r²SCAN predicts that CuGePS (R3m) (+4.5% shear strain between [0001] and [1-100]) has a mean NN distance of 2.216 Å, a shortest center-to-vertex distance in the S coordination polyhedron of 2.211 Å and a longest S bond length in the first coordination shell of 2.298 Å.

GGA-PBEsol gives L10 MnRh (P4/mmm) (on the lattice of VRh) a mean NN distance of 2.630 Å and a mean distance d_avg of the 12 nearest atoms from the Mn site of 2.654 Å.

r²SCAN predicts that HfPd8 (I4/mmm) (uniaxial [001] strain of +3%, laterally clamped) has a mean NN distance of 2.770 Å, a shortest center-to-vertex distance in the Pd coordination polyhedron of 2.765 Å and a longest Pd bond length in the first coordination shell of 2.852 Å.

GGA-PBEsol gives Ru2FeAl (Fm-3m) (↑↑↓↓ spin order) a mean NN distance of 2.554 Å.

GGA-PBEsol gives HfRh (P4/mmm) (cell parameters taken from NbRh) a mean NN distance of 2.768 Å and a mean distance d_avg of the 12 nearest atoms from the Hf site of 2.788 Å.

r²SCAN gives YMn2Co2 (I4/mmm) (under biaxial strain of +1% in the (110) plane, other dimensions fixed) (remark: doubtful) a mean NN distance of 2.448 Å, a shortest center-to-vertex distance in the Y coordination polyhedron of 2.973 Å and a longest Y bond length in the first coordination shell of 3.231 Å.

HSE predicts that CsLaSeTe (R3m) (cell parameters taken from CsLaSTe) has a mean NN distance of 3.215 Å and a mean distance d_avg of the 3 nearest atoms from the Se site of 3.019 Å.

HSE gives BaYAlO4 (Imma) (cell parameters taken from BaScAlO4) a mean NN distance of 2.037 Å and a mean distance d_avg of the 6 nearest atoms from the Y site of 2.226 Å.

r²SCAN gives Hf2Ti2In (Pmmm) (+2% biaxial strain in the (001) plane, other dimensions held) a mean NN distance of 2.980 Å, a shortest center-to-vertex distance in the Hf coordination polyhedron of 2.967 Å and a longest Hf bond length in the first coordination shell of 3.271 Å.

GGA-PBEsol predicts that CrPd6Zn (P4/mmm) (spins 120° spiral) has a mean NN distance of 2.695 Å.

r²SCAN gives AuZn2Pb (P4/mmm) (cell parameters taken from AuZn2Ga) a mean NN distance of 2.511 Å and a mean distance d_avg of the 10 nearest atoms from the Pb site of 2.791 Å.

r²SCAN gives RhCu2 (Cmcm) (cell parameters taken from NiCu2) a mean NN distance of 2.477 Å and a mean distance d_avg of the 12 nearest atoms from the Rh site of 2.506 Å.

GGA-PBEsol predicts that Fe3Ge2 (R-3m) (two-up, one-down spin sequence) has a mean NN distance of 2.436 Å.

r²SCAN predicts that Au6Sn2Bi3Sb (Amm2) (uniaxial [001] strain of +1.6%, laterally clamped) has a mean NN distance of 2.869 Å, a shortest center-to-vertex distance in the Bi coordination polyhedron of 2.864 Å and a longest Bi bond length in the first coordination shell of 3.288 Å.

HSE predicts that ordered ZnSi0.25Ge0.75O3 (Cm) (under biaxial strain of +3% in the (010) plane, other dimensions fixed) has a mean NN distance of 1.752 Å, a shortest center-to-vertex distance in the Zn coordination polyhedron of 1.946 Å and a longest Zn bond length in the first coordination shell of 1.983 Å.

r²SCAN predicts that Rh3ReAs4 (Pm) (under biaxial strain of +2% in the (001) plane, other dimensions fixed) has a mean NN distance of 2.463 Å, a shortest center-to-vertex distance in the Rh coordination polyhedron of 2.462 Å and a longest Rh bond length in the first coordination shell of 3.104 Å.

r²SCAN predicts that HfZrNbN3 (P3m1) (on the lattice of HfTiNbN3) has a mean NN distance of 2.182 Å and a mean distance d_avg of the 6 nearest atoms from the Zr site of 2.224 Å.

HSE predicts that spinel ZnGa2O4 (Fd-3m) (under biaxial strain of +1.5% in the (001) plane, other dimensions fixed) has a mean NN distance of 2.000 Å, a shortest center-to-vertex distance in the Zn coordination polyhedron of 2.007 Å and a longest Zn bond length in the first coordination shell of 2.007 Å.

GGA-PBEsol predicts that Co3Ni3Cu2 (Pmn21) (+2.25% shear strain between [010] and [100]) has a mean NN distance of 2.424 Å, a shortest center-to-vertex distance in the Ni coordination polyhedron of 2.414 Å and a longest Ni bond length in the first coordination shell of 2.508 Å.

GGA-PBEsol gives YRu3Ni2 (P6/mmm) (cell parameters taken from YFe3Ni2) a mean NN distance of 2.485 Å and a mean distance d_avg of the 8 nearest atoms from the Ru site of 2.430 Å.

GGA-PBEsol predicts that La5As3 (P63/mcm) (on the lattice of La5Sb3) has a mean NN distance of 3.175 Å and a mean distance d_avg of the 9 nearest atoms from the As site of 3.347 Å.

GGA-PBEsol predicts that NiCo2HfO6 (R3) (under biaxial strain of +2.4% in the (0001) plane, other dimensions fixed) has a mean NN distance of 1.961 Å, a shortest center-to-vertex distance in the Co coordination polyhedron of 1.938 Å and a longest Co bond length in the first coordination shell of 2.013 Å.

r²SCAN gives CsUO3Br (P21/m) (+3% uniaxial strain along [010], other dimensions held) a mean NN distance of 2.295 Å, a shortest center-to-vertex distance in the Br coordination polyhedron of 3.085 Å and a longest Br bond length in the first coordination shell of 3.170 Å.

r²SCAN predicts that BaLaPd2P2 (P-3m1) (under biaxial strain of -3.6% in the (0001) plane, other dimensions fixed) has a mean NN distance of 2.638 Å, a shortest center-to-vertex distance in the Ba coordination polyhedron of 3.287 Å and a longest Ba bond length in the first coordination shell of 3.357 Å.